DFT results

Calculations on MnFeC2O6 [R-3, #148] ((1,1) superlattice) with r2SCAN (remark: not the ground state) yield a largest spin moment on one atom of 4.569 μB. With PBE, we obtain for an isolated sheet of MnBi2Te4 (180°-twisted bilayer, Te-on-Te stacking) a largest spin moment on one atom of 4.277 μB. With BLYP, we obtain for Cu3RhN [Pm-3m, #221] a largest spin moment on one atom of 0.274 μB. Calculations on an isolated sheet of CrPCl with HSE06 yield a largest spin moment on one atom of 2.888 μB. With PBE+D3(BJ), we obtain for an isolated sheet of NiClBr (180°-twisted bilayer, Cl-on-Cl stacking) a largest spin moment on one atom of 1.442 μB and a binding energy of the two layers of 0.231 J/m². With PBEsol, we obtain for HfVO4 [Cmmm] (1 + 1 superlattice) a largest spin moment on one atom of 1.002 μB. Calculations on Bi2AlRuO6 [R3, #146] ((1,1) superlattice) with HSE06 yield a largest spin moment on one atom of 0.772 μB. With rVV10, we obtain for TiGaAl2Sb2As2 [P-4m2, #115] ((2,2) superlattice) a largest spin moment on one atom of 0.728 μB.